Computed values

Calculations on In2AgAsTe2 [I-4m2, tetragonal] with HSE06 yield a calculated bandgap energy of 0.52 eV.

Calculations on Pd12MoMg3 [P4/mmm, tetragonal] with r2SCAN yield an average Bader volume of Mg of 5.4 Å³, an average Bader volume of Mo of 13.2 Å³ and an average Bader volume of Pd of 17.7 Å³.

With r2SCAN, we obtain for ZrSc [Cmcm, orthorhombic] a ħω_p (intraband, unscreened) of 3.58 eV, a minimum Drude plasma frequency over polarization directions of 3.19 eV, a first (lowest) plasmon energy of 14.67 eV, an absorptance averaged over the solar spectrum in the opaque limit of 42 %, a visible transmittance T_vis at a film thickness of 10 nm of 15 % and a spectral width of the hyperbolic regime of 0.00 eV.

With r2SCAN, we obtain for ReBa2RbN4 [P2_1, monoclinic] an abs(CQ) for Re of 517 MHz and a highest pure quadrupole resonance frequency of rhenium of 152 MHz.